Simulation summary

| Compound | System | Method | Remark | Result |
|---|---|---|---|---|
| gas-phase reaction LaCp2(SiH3) → LaCp2 + SiH3 | - | a collision-limit estimate on ωB97M(2)//PBE0-D3(BJ) | not checked against measurements | log10 of an upper bound on the high-pressure rate constant in s⁻¹ (200 °C) -10.8; log10 of an upper bound on the high-pressure rate constant in s⁻¹ (300 °C) -6.0; log10 of an upper bound on the high-pressure rate constant in s⁻¹ (400 °C) -2.6 |
| anatase-phase TiO$_2$ | (100) film at +3% biaxial strain, space group Imma, the ideal anatase cell's axes, single domain at 0 K and fixed strain | DFT (PBEsol) | the same calculation in r2SCAN+rVV10 missed its lab check | permittivity between fields of ±1 MV/cm (normal to the film) 47.9; polarization induced by 1 MV/cm (normal to the film) 4.16 μC/cm²; energy density stored at 1 MV/cm (normal to the film) 2.07 J/cm³ |
| CaZrO$_3$ (perovskite) | (001) layer biaxially strained by +1%, P21/m space group | DFT (PBEsol) | not checked against measurements | lowest zone-center optical phonon (20-atom cell, no LO-TO splitting) 75 cm-1; highest zone-center optical phonon (20-atom cell, no LO-TO splitting) 751 cm-1 |
| Cl atom transfer from adsorbed MoOCl to the Si-terminated Mo$_3$Si(110) surface, leaving MoO* | - | r2SCAN+rVV10//rev-vdW-DF2 | the same calculation in rev-vdW-DF2 missed its lab check | activation barrier from the adsorbed reactant 0.97 eV |
| S substituting for Si at the coincidence interface of Si-terminated CoSi2(111) with β-Si3N4(0001) | substituting on the most compressed Si site, one solute atom per 0.49 nm², matched at 4:1 surface cells, rotated by 0°, Si3N4 strained by -1.2% and -1.2% | DFT (r2SCAN) | not checked against measurements; an idealized interface, with no sites tried inside the Si3N4 | segregation energy from a substitutional site in bulk CoSi2 (negative if bound) 1.26 eV |
| the reaction BOC(CF3)(CHC(CF3)(O))* → hfac* + B* on Ru(0001) | hfac: hexafluoroacetylacetonate | r2SCAN+rVV10//rev-vdW-DF2 | the same calculation in rev-vdW-DF2 missed its lab check; the barrier may be too low, as DFT didn't follow the whole path | activation barrier from the adsorbed reactant 1.22 eV |
| SiO$_2$(101) (α-cristobalite, 4.9 single silanols/nm²) | band of the O-H stretch of weakly hydrogen-bonded OH bonded to Si (one mode per cell) at the reacting site before the step O-H* + Si(nPr)Cl3 → O-SiCl3* + C3H8, supercell cross-section 1.6 nm² | r2SCAN+rVV10 | - | mean length of the stretching bonds 0.968 Å; Cartesian force constant between the bond's two atoms (along the bond) 47.1 eV/Å²; hydrogen-bond length from H to O 2.30 Å |
| amorphous gallium zinc oxide with an atomic Ga:Zn ratio of 1:2 | O atom (neighbours Ga at 1.85 Å (which has 4 O), Zn at 2.02 Å (4 O), Zn at 2.03 Å (4 O), Zn at 2.20 Å (4 O); 2.89 Å from the defect) at an O vacancy (charge 0; the missing O was bonded to 2 Ga and 1 Zn; nearest metals Ga at 1.5 Å, Ga at 1.6 Å, Zn at 2.0 Å, Zn at 2.7 Å and Zn at 3.6 Å) | HSE06 on r2SCAN geometries | such values missed their lab check; a learned potential made the glass | quadrupole coupling C_Q of ¹⁷O 3.76 MHz; field-gradient asymmetry η 0.20 |
| chlorine–tellurium neutral-atom pair in isolation | lowest-lying electronic state obtained | scalar-relativistic r2SCAN | - | energy of the next electron configuration found above the lowest (0.9 Å apart) 0.10 eV |
| hydroxylated alpha-phase Al$_2$O$_3$ (0001) with 15.3 × 10¹⁴ bridging OH groups per cm² | C atom (bonded to 2 H, O and C; one of 4 alike) of intact adsorbed Hf(OEt)4, adsorbed at a surface density of 0.73 × 10¹⁴ per cm² | HSE06 ΔSCF on r2SCAN+rVV10 geometries | its lab check passed, but had no case like this | core-level C 1s binding energy (from the vacuum level of the adsorbate-free surface, calibrated to one measured line) 290.96 eV |
| the gas-phase reaction Zr2F8 → 2 ZrF4 | - | rev-vdW-DF2//PBE0-D3(BJ) | not checked against measurements | dissociation enthalpy at 298 K 73.9 kJ/mol |
| a-InGaZnO$_4$ model prepared by cooling at 3 K/ps | Zn atom (bonded to 4 O; 3.80 Å from the defect) at an O vacancy holding one H (charge +1; as H on metal; the missing O was bonded to 2 In and 1 Zn; nearest metals Zn at 1.8 Å, In at 2.1 Å, In at 2.1 Å, Ga at 3.3 Å and Zn at 3.5 Å) | DFT (r2SCAN) | not checked against measurements; a learned potential made the glass; without the cell's charged background, about 0.2 eV higher per unit of positive charge; with the core hole its sign may differ | initial-state Zn 1s binding-energy shift (relative to its element's mean in the defect-free film) 0.24 eV; initial-state Zn 1s binding-energy shift (relative to the same atom without the defect) 0.15 eV |
| amorphous mixed oxide of indium, gallium and zinc in the atomic proportions 2:3:1 | O atom (bonded to 1 In and 2 Ga; 3.31 Å from the defect) at interstitial H (charge -1; as a hydroxyl; nearest metals Ga at 2.5 Å, Ga at 2.7 Å, In at 2.8 Å, In at 3.0 Å and Ga at 3.2 Å) | DFT (r2SCAN) | not checked against measurements; a learned potential made the glass; it may ionize in a larger cell; metals trap two of the electrons, and in HSE06 such forms are almost never as stable as charge +1; without the cell's charged background, about 0.2 eV higher per unit of positive charge; with the core hole its sign may differ | initial-state O 1s binding-energy shift (relative to its element's mean in the defect-free film) 0.16 eV; initial-state O 1s binding-energy shift (relative to the same atom without the defect) -0.09 eV |
| otherwise H-covered Si(110) | band of the Ge-H stretch of GeH bonded to Ge and two Si (one mode per cell) at the reacting site after the step SiH2Cl2(g) → SiHCl2* + H* (at two bonded surface atoms (bare Ge and bare Ge)), 1.3 nm² cell | DFT (PBEsol) | not checked against measurements; the product may have lower forms; rough, from few k-points | infrared intensity (per cell, summed over both in-plane directions) 110 km/mol |
| the aqueous cleavage of the Si-N bond of Si(NHSiH3)2(OH)-NHSiH3 (a cluster model of silicon nitride) by F⁻ with NH4⁺ | 3 further explicit waters, etchant at 1 mol/L, its parts already together, associative path | ωB97M-V/SMD//B3LYP-D4 | this method missed its lab check | Gibbs energy of the reactant complex relative to the separated reactants (25 °C) 15.3 kJ/mol; Gibbs energy of the first transition state relative to the separated reactants (Si-F forms, 25 °C) 79.0 kJ/mol; Gibbs energy of the intermediate relative to the separated reactants (adduct, 25 °C) 21.1 kJ/mol; Gibbs energy of the second transition state relative to the separated reactants (Si-N breaks, 25 °C) 23.7 kJ/mol; Gibbs energy of the product complex relative to the separated reactants (25 °C) 2.4 kJ/mol |
| bare Cu(111) | ordered monolayer of the thiol C4H10S (R-SH → RS* + ½ H2, R = butyl), 3.64 molecules per nm², 1 per cell | r2SCAN+rVV10 on rev-vdW-DF2 geometries | not checked against measurements | work function of the uncoated surface 4.95 eV |